Simulation summary

transition-state theory on r²SCAN+rVV10 predicts that the reaction HfCl4 → HfCl3* + Cl* at a full inhibitor layer of benzoic acid (bound by PhCOOH + OH* → C7H5O2* + H2O; 5.0 per nm²), less one molecule per cell, on amorphous HfO2 with 6.7 OH per nm² (1.19 nm² cell, gas at 10 Pa) (remark: not checked against measurements; from a constrained structure, not a true saddle; one patch of a glass that a learned potential made; the top may be a constrained point on the way into the layer; with estimated vibrations) has a log10 of the prefactor of the reaction from the adsorbed state in s⁻¹ (250 °C) of 12.5 and a log10 of the rate constant of the reaction from the adsorbed state in s⁻¹ (250 °C) of 6.1.
transition-state theory on ωB97M-V//r²SCAN+rVV10 predicts that Si(NCO)4 adsorbed on SiOCH, modeled as methylated amorphous SiO₂ with 2.8 Si-CH₃ and 1.4 OH per nm² (1.45 nm² cell) (remark: not checked against measurements; one patch of a glass that a learned potential made; the slab may have a lower form) has a Arrhenius activation energy of molecular desorption (250 °C) of 0.87 eV, a log10 of the rate constant of molecular desorption in s⁻¹ (150 °C) of 9.1, a log10 of the rate constant of molecular desorption in s⁻¹ (250 °C) of 11.1 and a log10 of the rate constant of molecular desorption in s⁻¹ (350 °C) of 12.4.
transition-state theory on optB88-vdW//r²SCAN+rVV10 gives the reaction [C4H9S]* + TiI4 → I* + [C4H9S]TiI3 at a full inhibitor layer of butanethiol (bound by BuSH → C4H9S* + ½ H2; 5.6 per nm²) on bare TiN(100) (1.78 nm² cell, gas at 10 Pa) (remark: not checked against measurements; from a constrained structure, not a true saddle; its electronic state is in doubt; the reference layer relaxed to a lower form; the top may be a constrained point on the way into the layer; with estimated vibrations) a log10 of the rate constant of the reaction from the adsorbed state in s⁻¹ (400 °C) of -17.6.
transition-state theory on r²SCAN+rVV10 predicts that the reaction AlMe2(OiPr) → AlMe(OiPr)* + Me* (AlMe2(OiPr) = isopropoxodimethylaluminium) at a full inhibitor layer of butanethiol (bound by BuSH → C4H9S* + ½ H2; 6.1 per nm²), less one molecule per cell, on clean tungsten (110) surface (1.48 nm² cell, gas at 10 Pa) (remark: not checked against measurements; from a constrained structure, not a true saddle; the inhibitors move aside, over an unknown barrier; the reference layer relaxed to a lower form; the top may be a constrained point on the way into the layer; with estimated vibrations) has a Arrhenius activation energy of the reaction from the adsorbed state (250 °C) of 0.73 eV, a log10 of the prefactor of the reaction from the adsorbed state in s⁻¹ (250 °C) of 12.1, a log10 of the rate constant of the reaction from the adsorbed state in s⁻¹ (250 °C) of 5.0, a log10 of the reverse rate constant in s⁻¹ (250 °C) of 2.1 and a log10 of the forward rate per site in s⁻¹, ignoring the reverse reaction (250 °C) of -3.8.